We ran BEEF-vdW on a (100) slab of tetragonal YPt₅Al₂ (I4/mmm) (10.2 Å film) and found that its workfunction is 4.70 eV.
We ran v2-sregTM on a (110) slab of tetragonal ordered Hf₀.₅Zr₀.₅Ag (P4mm) (4.8 Å film) and found that its workfunction is 4.15 eV.
We ran PBEsol on a (10-10) slab of hexagonal Ti₂Si (P6₃/mmc) (15.2 Å film) and found that its workfunction is 4.15 eV.
When a (101) slab of tetragonal YCu₄Al₂ (I4/mmm) (4.0 Å film) is calculated with r2SCAN+SOC, the workfunction is 4.67 eV.
When the (101) surface of Ti3Ru2Cu (P4/mmm) (8.7 Å film) is calculated with r²SCAN, the workfunction is 3.57 eV.
We ran HSE06 on a (100) slab of tetragonal YbNi₂Ge₂ (I4/mmm) (4.0 Å film) and found that its workfunction is 4.08 eV.
When a (100) slab of monoclinic Ag₇Cu₂ (C2/m) (8.6 Å film) is calculated with r²SCAN, the workfunction is 4.23 eV.
We ran LDA on a (110) slab of tetragonal ordered TaW₀.₅Mo₀.₅ (P4mm) (9.0 Å film) and found that its workfunction is 4.89 eV.
We ran r2SCAN+SOC on the (010) surface of Hf5C4N (Immm) (9.2 Å film) and found that its workfunction is 3.40 eV.
We ran r2SCAN+SOC on the (10-10) surface of Hf6GaBi2 (P-62m) (19.7 Å film) and found that its workfunction is 3.82 eV.
When a (10-10) slab of hexagonal FeAl₆Ge₂ (P-62m) (11.7 Å film) is calculated with HSE12, the workfunction is 3.87 eV.
When a (110) slab of tetragonal V₃Rh₂Pt (P4/mmm) (5.7 Å film) is calculated with r2SCAN+rVV10+SOC, the workfunction is 4.80 eV.
We ran r²SCAN on a (11-20) slab of rhombohedral BaSrRhGe (R3m) (8.6 Å film) and found that its workfunction is 2.66 eV.
We ran LDA on a (100) slab of tetragonal BaAu₂SnSb (I-4m2) (9.4 Å film) and found that its workfunction is 3.66 eV.
We ran r2SCAN+D3(BJ)-ATM on a (100) slab of tetragonal VRh₂Ga (I4/mmm) (7.8 Å film) and found that its workfunction is 4.38 eV.
When a (001) slab of tetragonal Ta₂Rh₂In (I4/mmm) (8.4 Å film) is calculated with HSE06, the workfunction is 4.72 eV.
When a (110) slab of monoclinic MnNi₃Ga (C2/c) (7.8 Å film) is calculated with LDA, the workfunction is 4.69 eV.
We ran LDA on a (100) slab of monoclinic Au₅Cu₄Ga₂ (C2/m) (4.3 Å film) and found that its workfunction is 4.81 eV.
When a (110) slab of tetragonal NbRhAu (I4mm) (4.7 Å film) is calculated with PBEsol, the workfunction is 4.82 eV.
When the (11-20) surface of Zr4ZnGaC2 (P-6m2) (6.6 Å film) is calculated with PBEsol, the workfunction is 2.97 eV.
We ran r2SCAN-L on a (101) slab of tetragonal Ti₅RhPd₄ (P4/mmm) (8.4 Å film) and found that its workfunction is 3.87 eV.
We ran rev-vdW-DF2 on a (100) slab of tetragonal CaRhBi₂ (P4/nmm) (9.0 Å film) and found that its workfunction is 3.81 eV.
When a neutral Bi vacancy in a sheet of Bi2In3SbTe9 (30-atom cell) is calculated with HSE06 (remark: doubtful), the workfunction is 4.74 eV.
We ran PBEsol on a (110) slab of cubic AuSnBi (F-43m) (7.2 Å film) (remark: doubtful: the k-mesh, or the interpolation on it, may be too coarse) and found that its workfunction is 4.24 eV.